With HSE, we obtain for Sr on Ga's site in wurtzite GaN (P63mc) (charge 0, spin 1/2, about Cs symmetry, nucleus: Sr with 5 N at 2.31 to 3.05 Å, part of the defect, 2.32 Å from the atom with the most spin) a net f spin on the atom (in its PAW sphere) of 0.004 electrons.